First-principles data

Within HISS + transition-state theory with r2SCAN prefactors, an O vacancy in amorphous In-Ga-Zn oxide (In:Ga:Zn = 3:1:2) (168-atom sample no. 5) (remark: a learned potential made the glass; not checked against measurements) is found to have a base-10 logarithm of the diffusivity prefactor D0 in cm²/s in the +2 charge state, 100–400 °C of -1.0.